DFT results

Compound & Space group & Case & Theory & Result \\
\hline
Zr3Ge2 & P4/mbm & - & r²SCAN & modulus of elasticity in shear 85 GPa; Young modulus 210 GPa \\
FeNaK₂O₃ & #2 & - & a learned potential, on slabs that it relaxed and DFT didn't & average surface energy of the equilibrium crystal shape from slabs relaxed with a machine-learned potential rather than DFT 0.57 J/m^2; Wulff area fraction of the main facet family from slabs relaxed with a machine-learning potential but not with DFT 24 %; equilibrium crystal shape (ECS) flatness (slabs relaxed by ML potential, not DFT) 1.51; elongation of the Wulff construction from slabs optimized with a machine learning interatomic potential but not with DFT 1.1; ECS sphericity from MLFF-relaxed slabs without DFT relaxation 0.87 \\
La₆As₅Se & #12 & - & r²SCAN & bulk modulus B 71 GPa \\
Ti5Si2C3 & R-3m & - & r²SCAN & total magnetic moment per atom 0.00 μ_B/atom \\
Ni₂Nb₃Si & #227 & (211)-oriented surface, NSP calculation & r²SCAN & surface formation energy 2.64 J/m^2 \\
CuPt₂Ca₃ & #62 & - & r²SCAN & heat of formation -0.74 eV atom⁻¹ \\
Ni₄Fe & #65 & (151)-oriented surface, slab: large & RPBE & O adsorption energy (RPBE) 0.074 eV \\
defect chalcopyrite ZnGa2Se4 & I-4 & - & DD-RSH-CAM with spin-orbit coupling & theoretical energy by which the lowest direct gap exceeds the band gap with the DD-RSH-CAM functional 0.00 eV \\
α-WLa₂O₆ & - & - & evGW0 & theoretical band gap 5.07 eV \\
Co₃Mn₅ & #229 & - & r²SCAN & mean atomic volume 12.2 Å³ per atom \\
delta′-SrSiO3 & P21/c & N on O's site & r2SCAN, against HSE06's band edges & donor ionisation energy (EC − ED) 5.34 eV; depth of the deepest N level 2.23 eV; acceptor charge transition level referenced to the VBM 2.23 eV \\
titanium(IV) carbonate & #205 & - & DD-RSH-CAM & theoretical band gap 5.84 eV \\
CrOF & Pmmn & - & r2SCAN+U+rVV10 & E_exfol 26.66 meV/Å² \\
ZrFe5Si3 & P4/mmm & - & r²SCAN & ρ_calc 6.45 g/cm3; decomposition energy ΔEd (compound minus competing phases) 13 meV per atom; cohesive energy per atom 5.18 eV atom⁻¹; DOS(EF) 0.42 per eV per atom \\
InMnCuSe₃ & #8 & - & HSE06 & theoretical band gap 1.32 eV \\
NbTaSe₃ & #11 & - & r²SCAN & bulk modulus B 68 GPa \\
Fe₂GeO₅ & #2 & - & r2SCAN+U & bulk modulus B 143 GPa \\
Pt₂Sr₂Si & #15 & - & r2SCAN+rVV10 & modulus of elasticity in shear 36 GPa; Young modulus 94 GPa \\
In₂₄SbAs₇O₅₆ & #5 & - & r²SCAN & mean atomic volume 11.5 Å³ per atom \\
GaLaBaO₄ & #19 & - & r²SCAN & heat of formation -2.99 eV atom⁻¹ \\
Zr₅Sc₃N₈ & #166 & species: O2 & r²SCAN & energy released on O₂ uptake 8.42 eV per molecule; O₂ mass uptake (step 1) 2.3 % \\
Ba₂MgAs₂O₈ & #14 & - & SCAN & ρ_calc 4.69 g/cm3 \\
Zr4IrCu & I422 & - & r²SCAN & ρ_calc 8.82 g/cm3; decomposition energy ΔEd (compound minus competing phases) 20 meV per atom; cohesive energy per atom 6.06 eV atom⁻¹; DOS(EF) 1.04 per eV per atom \\
Ta₆Rb₈O₁₉ & #87 & - & r²SCAN & mean atomic volume 19.4 Å³ per atom \\